First-principles data

| compound | space group | case | method | remark | result |
|---|---|---|---|---|---|
| amorphous In-Ga-Zn oxide (In:Ga:Zn = 2:1:2) | - | O atom (bonded to 2 In and 2 Zn at 2.01 to 2.23 Å), defect-free, quenched sample 2 | HSE06 on r²SCAN geometries | such values missed their lab check; a learned potential made the glass | ¹⁷O quadrupole coupling constant (C_Q) -3.29 MHz |
| bare Cu(111) | - | reaction [C8H17S]* + HfCl4 → Cl* + [C8H17S]HfCl3 at a full inhibitor layer of 1-octanethiol (bound by OctSH → C8H17S* + ½ H2; 6.1 per nm²), 1.48 nm² cell | r²SCAN+rVV10 | not checked against measurements; from a constrained structure, not a true saddle | ETS − E(separated reactants) 3.44 eV; Ea from the adsorbed state 3.73 eV |
| gas-phase reaction SiF2(CH3)2 → SiF(CH2)(CH3) + HF | - | - | RPBE//PBE0-D3(BJ) | the same calculation in ωB97M-V missed its lab check on main-group barriers; the saddle lies below the separated products | ΔH‡(298 K), single step 333.9 kJ mol⁻¹ |
| amorphous InGaZnO4 | - | Zn atom (neighbours O at 1.95, 1.95, 1.98 and 2.02 Å; nearest metal In at 2.97 Å; 3.88 Å from the defect) at interstitial H (charge +1; as a hydroxyl; nearest metals Zn at 2.3 Å, Zn at 2.6 Å, Zn at 2.6 Å, Zn at 2.7 Å and Ga at 2.8 Å) | r2SCAN | such values missed their lab check; a learned potential made the glass; the sign means little, as η is near 1 | zinc-67 quadrupolar coupling C_Q 16.0 MHz; asymmetry parameter η of the electric field gradient tensor 0.95 |
| elementary step *AlH → *Al + *H on Ru(0001) | - | - | optB88-vdW//rev-vdW-DF2 | the same calculation in rev-vdW-DF2 missed its lab check | barrier height from the adsorbed reactant to the transition state 0.04 eV |
| pristine anatase TiO2(101) | - | ordered monolayer of the thiol C8H18S (R-SH → RS* + H*, R = octyl, H* on a surface anion), Γ = 5.17 molecules nm⁻², 2/cell | rev-vdW-DF2 | protons moved, so the layer isn't quite the equation's product | gauche defect count of the molecular tails 0 per cell; number of adsorbate–surface bonds averaged over the molecules 1 per molecule; mean d(S_mol–Ti_surf) 2.60 Å |
| Ge | - | interstitial vanadium, net magnetization 3 μB (q = +2), 4 μB (q = +1) | r2SCAN | such energies were too low in their lab check | vertical emission energy for radiative capture of an electron by the defect in charge state +2 0.26 eV; vertical optical transition energy for electron ionization at q = +1 0.29 eV; vertical emission energy for recombination of a valence band hole with the defect in charge state +1 0.16 eV; vertical excitation energy from the VBM to the defect level, initial charge state +2 0.18 eV |
| the gas-phase reaction BCl2(NEt2) → BCl2(NHEt) + C2H4 | - | - | ωB97M(2)//PBE0-D3(BJ) | not checked against measurements | enthalpy of reaction at 298 K 82.2 kJ mol⁻¹ |
| solid Ga2(NMe2)4(Me)2 | - | molecular crystal, space group P21/c, 4 formula units per primitive cell, an ordered model of a disordered crystal | rev-vdW-DF2 | - | average Ga–N bond length 1.988 Å; average Ga–C bond length 1.975 Å; closest approach of carbon and hydrogen atoms in different molecules 2.67 Å; closest intermolecular H···H contact 2.12 Å; closest approach of nitrogen and hydrogen atoms in different molecules 2.67 Å; closest approach of gallium and carbon atoms in different molecules 4.12 Å |
| Mg-doped wurtzite ZnO with Mg on 50% of cation sites | - | (0001) film, biaxial strain ε = -3%, one quasi-random cation arrangement in a Zn24Mg24O48 cell | LDA | not checked against measurements | kt2 (electromechanical coupling) 6.7 % |
| bare Pnma-NiSi(010) (shortest cell edge along b) | - | Si atom (in C3H9Si; bonded to 3 C, and to Si of the surface) of reacted SiMe3F (split into C3H9Si (on Si) and F (on Si)), θ = 0.89 nm⁻² | r²SCAN ΔSCF on r²SCAN+rVV10 geometries | not checked against measurements; the thin slab distorts; the surface is metastable, as it has a lower form; other products may be lower | core-level Si 2p3/2 binding-energy shift (relative to Si bonded to F and 3 C in gaseous SiMe3F, after adding the adsorbate-free surface's work function) -2.88 eV; initial-state part of the Si 2p3/2 shift (relative to Si bonded to F and 3 C in gaseous SiMe3F, after adding the adsorbate-free surface's work function) -0.11 eV; final-state (screening) part of the Si 2p3/2 shift (relative to Si bonded to F and 3 C in gaseous SiMe3F, after adding the adsorbate-free surface's work function) -2.77 eV |
| the gas-phase dissociative ionization e⁻ + Ni(CO)3(N2) → Ni(CO)3 + N2⁺ + 2 e⁻ | - | - | ωB97M-V//ωB97X-D3(BJ) | not checked against measurements | thermodynamic threshold (T = 0 K) 16.14 eV |
| O at an interstitial site in amorphous In-Zn oxide (In:Zn = 1:5 at. ratio) | - | at a site where it rests at charge 0 as a peroxide ion, with O bonded to Zn at 1.99 Å, In at 2.21 Å, and O bonded to Zn at 2.03 Å, In at 2.20 Å, In at 2.47 Å | DD-PBE0 | a learned potential made the glass; not checked against measurements, and a related check on crystals missed; a single hole may be bound too weakly; one site in one model; includes a lasting rearrangement of the glass | effective two-electron correlation energy (U_eff) -0.92 eV |
| Si dangling bond back-bonded to three O atoms near the Si(001)/SiO2 interface, model 4 | - | z = 3.8 Å into amorphous SiO2, with z = 0 at interface 1 | TASK | one site in one model; the same calculation in HSE06 missed its lab check | effective correlation energy U for defect charge q = 0 1.28 eV |
| m-ZrO2 | - | Ge incorporated on the Zr sublattice, charge +1, spin 1/2, about C1 symmetry, nucleus: O with 1 Ge at 1.88 Å and 2 Zr at 2.15 to 2.28 Å, 2.62 Å from the atom with the most spin | HSE06 | - | integrated p spin density inside the atomic PAW sphere 0.032 electrons |
| NH decomposition (NH* → H* + N*) over F-modified Rh(111) with 13.9 F adatoms per nm² | - | 1.01 nm² of surface per periodic cell | harmonic transition-state theory on rev-vdW-DF2 | this method missed its lab check on clean surfaces' barriers; an adsorbed atom has sunk below the surface | log₁₀(k_−1/s⁻¹), reverse step, per site with θ = 1 for each reacting adsorbate, T = 300 °C 5.9 |
| MoH2(cyclo[C(CHCH3)CHCHCHCH])(EtCp) adsorbed on Mo(110) | - | - | r²SCAN+rVV10//rev-vdW-DF2 | the same calculation in rev-vdW-DF2 missed its lab check | E_form (ref. Mo(s), CH4(g), H2(g)) 10.38 eV |
| wurtzite GaN | P63mc | Rh on Ga's site, charge +2, no free-carrier scattering, 1e20 defects/cm³ | HSE06 (partly with r²SCAN force constants) + T-matrix and Boltzmann transport | the same calculation in r2SCAN missed its lab check on dopants that give free carriers; the defect's scattering is probably a little low; from a small supercell, whose images affect the defect strongly | average phonon-defect scattering rate at 1 THz due to force-constant changes only 0.018 ns⁻¹; average phonon-defect scattering rate at 1.5 THz due to force-constant changes only 0.10 ns⁻¹; average phonon-defect scattering rate at 2 THz due to force-constant changes only 0.38 ns⁻¹; average phonon-defect scattering rate at 3 THz due to force-constant changes only 3.0 ns⁻¹; average phonon-defect scattering rate at 4 THz due to force-constant changes only 45 ns⁻¹; average phonon-defect scattering rate at 6 THz due to force-constant changes only 48 ns⁻¹ |
| Hf(0001) substrate with a pseudomorphic Os coating | - | - | r²SCAN+rVV10 | this method missed its lab check on wetting; the slab's magnetism may be an artefact | wetting energy per atom for monolayer 1 (relative to unstrained bulk metal, negative if wetting is favorable) 0.69 eV; formation energy per atom of monolayer 2 relative to the unstrained bulk metal 2.01 eV; formation energy per atom of monolayer 3 relative to the unstrained bulk metal 1.07 eV; areal energy cost of depositing the first monolayer from the bulk metal (negative if favorable) 1.26 J/m²; mean adatom binding energy in the first ML, gas-phase atom reference (positive = bound) 7.87 eV; first-monolayer subsurface energy relative to the surface overlayer, per atom (negative if burial is favoured) -0.68 eV |
| aqueous Si-N acid hydrolysis of Si(NH2)2F-NHSiH3 (SiN cluster model) with H3O⁺ | - | with 4 extra explicit water molecules and 1 M etchant, via an associative route | B3LYP-D4/C-PCM | this method missed its lab check; probably overstates the barrier, as another protonated group would leave first; ωB97M-V's Si-N barriers are far below those from measured etch rates | Gibbs free energy rise ΔG (25 °C, between the two barrier-defining points of ωB97M-V) 19.5 kJ mol⁻¹ |
| La-doped m-ZrO2 (P21/c, 12.5% cation substitution, charge-compensating vacancies at 3.12% of O sites, dopants sequentially filling neighboring cation planes normal to the polar-phase b axis) | - | supercell of Zr28La4O62, σij = 0 for all components | r²SCAN+rVV10 | not checked against measurements | E − E_Pca2_1 -4.1 meV per formula unit |
| gas-phase ion-pair formation e⁻ + InMe2(NEt2) → InMe(NEt2)⁺ + CH3⁻ + e⁻ | - | - | PBE0-D3(BJ)//ωB97X-D3(BJ) | not checked against measurements | thermodynamic threshold (T = 0 K) 8.34 eV |
| the aqueous cleavage of the Si-O bond of Si(OSiH3)3-OH (a cluster model of SiO2) by F⁻ with NH4⁺ | - | 3 further explicit waters, etchant at 1 mol/L, its parts already together, associative path | ωB97M-V/SMD//B3LYP-D4 | this method missed its lab check; the change with temperature is unreliable | Gibbs energy of activation at 80 °C taken as the largest increase from the reactants or any preceding minimum 76.1 kJ mol⁻¹; base-10 logarithm of the per-bond Eyring rate in s⁻¹ at 80 °C and a pre-associated etchant concentration of 1 mol L⁻¹ 1.6 |
| HfO2/SiO2/Si0.75Ge0.25(001) (channel strained to Si) | - | Si dangling bond (backed by one Ge, one O and one Si) with P in place of the Si (charge 0; 0.5 Å into the Si0.75Ge0.25 from the Si0.75Ge0.25/SiO2 interface at the channel's upper face; nearest its centre are P at 0.0 Å, O at 1.7 Å and Si at 2.3 Å) in a stack | PBEsol on HSE06 geometries | atoms' shifts narrowly missed their lab check; one small model of the interface; the alloy is an ordered stand-in | defect-induced initial-state Si 2p binding-energy shift averaged over 2 atoms 3.9 Å from the defect center (higher-valued of 2 site types at that distance) 0.04 eV |